First-principles data

WC run on tetragonal HfTiAg (#123) (remark: doubtful: it includes the strain energy of another functional's geometry) finished: total-energy difference E − E_I4mm = 3.65 meV per atom
r2SCAN meta-GGA run on rhombohedral AuSnBi (#166) (remark: doubtful: it includes the strain energy of another functional's geometry) finished: total-energy difference E − E_I4mm = -59.53 meV per atom